Computed values

Within evGW@r2SCAN, RbAuICl (space group Cm) (constrained to the KAuICl lattice) is found to have a computed minimum direct band gap of 6.987 eV.
ordered CuIn0.5Al0.5O2 (space group P2/m) was studied in mBJ, where its computed minimum direct band gap equals 1.460 eV.
SbSeI (space group P3m1) was studied in PBE0, where its computed minimum direct band gap equals 2.132 eV.
Within r2SCAN0, ordered Mg0.5Hg0.5C2N2S2 (space group I-4) is found to have a computed minimum direct band gap of 5.008 eV.
chalcopyrite MgGeAs2 (under 4.5 GPa) was studied in MS-PBEl, where its computed minimum direct band gap equals 1.431 eV.
Within M06-SX, Ca2SnO4 (space group I4/mmm) is found to have a computed minimum direct band gap of 5.462 eV. Experimentally, Ca2SnO4 (Pbam) has a band gap of 5.05 eV.
Within HSE06+D3(BJ), Sc4Se3SCl4 (space group Fmm2) (+1% (001) biaxial strain) is found to have a computed minimum direct band gap of 2.547 eV, an energy relative to the unstrained structure of 2.031 meV atom⁻¹ and an average in-plane stress (tensile positive) of 1.373 GPa.
ZrSSe (space group Pnma) was studied in DD-RSH-CAM, where its computed minimum direct band gap equals 1.478 eV.